Calculated properties

## corundum (Al2O3), carbon on the oxygen site paired with hydrogen in an interstitial position, spin state with total moment 0 μB for defect charge +3 and 1 μB for defect charge +2, metastable form of the defect at charge +2
HSE06 results
remark: it has rearranged away from the named sites; one charge is never the lowest (negative U)
ε(+2/+3) − E_v: 2.80 eV
E_c − ε(+2/+3): 5.31 eV

## Al0.75Sc0.25N:Mg,Zr (2.08 and 2.08 cat%, respectively), layered hexagonal structure with the layers fixed flat, unstressed, disorder represented by a single Al34Sc12ZrMgN48 quasirandom cell
LDA results
remark: not checked against measurements
relative energy with respect to the wurtzite phase: 58.6 meV per formula unit

## dimerized Si0.5Ge0.5(100) with OH at the Si end and H at the Ge end of each dimer, on alternating sides of the row, etch step (*Ge)2(*GeH)Si(OH) + HBr(g) → (*Ge)(*GeH)SiBr(OH) + *GeH (HBr breaking the Si-Ge back bond), attack on the 2.39 Å bond of the Si with pre-reaction bonds to O (1.66 Å) and Ge (2.39, 2.39, 2.46 Å), in a cell of 1.22 nm²
HSE06-D3(BJ)//r2SCAN+rVV10 results
remark: its k-points omit Γ, so the gap may be too wide; one random arrangement of the alloy
calculated band gap of the thin slab before the reaction step, including surface states: 1.89 eV
vacuum-referenced highest occupied eigenvalue of the slab prior to the step: -4.99 eV
LUMO level of the slab before the etch step (E_vac = 0): -3.10 eV
calculated electronic gap of the thin slab model with surface-bound products, counting surface states: 2.03 eV

## bare InP(110) surface, Si atom (in Cl3Si; bonded to 3 Cl, and to In of the surface) of the adsorbed product of the step Si2Cl6 → SiCl3* + SiCl3* (SiCl3 = trichlorosilyl), adsorbed at a surface density of 0.68 × 10¹⁴ per cm²
r2SCAN ΔSCF on r2SCAN+rVV10 geometries results
remark: its lab check passed, but had no case like this; the product may have lower forms
Si 2p3/2 BE (vs. E_vac of the adsorbate-free surface, one-point calibration to experiment): 106.94 eV

## GaP, erbium on the gallium site
r2SCAN with HSE06 band edges results
only stable charge state q: 0.00 e

## ZnS(110) (B3 structure) with a partially dissociated H2S layer (1:1 with surface Zn, one-third present as SH + H), band of the S-H stretch of SH bonded to Hf and Zn (2 modes per cell) at the reacting site after the step S-H* + HfCl4 → S-HfCl3* + HCl, in-plane cell area of 1.2 nm²
rev-vdW-DF2 results
remark: not checked against measurements; the product may have lower forms
per-cell infrared absorption intensity for light polarized normal to the surface: 0.3 km/mol

## short-circuited Mo(110)/HfO2(001)/Mo(110) capacitor with a polar Pca2_1 film, 8 cation planes thick, bcc Mo strained to fit the film, abrupt single-domain model, polarization counted from cubic fluorite, with 1/2 N added for each outermost cation at its top interface, polarized away from the top interface
r2SCAN+rVV10 results
remark: not checked against measurements
zero-field OOP polarization of the mid-film geometry (ref. cubic fluorite): 57.9 μC/cm2
electric displacement at the centre of the film: 59.0 μC/cm2
relative change in out-of-plane lattice spacing from bulk to film center at the same in-plane lattice: -0.2 %
bulk ⟨Δz⟩ (mean out-of-plane polar cation–anion offset): 0.29 Å

## ordered Ga0.875Al0.125As (space group F-43m, #216), magnesium in an interstitial position, ordered structure, atoms exchanged with the bulk elements
r2SCAN with HSE06 band edges results
remark: a lower state may be missing; not checked against measurements
defect formation energy E^f for a mid-gap Fermi level: 1.25 eV
most stable charge state with the Fermi level at midgap: 2 e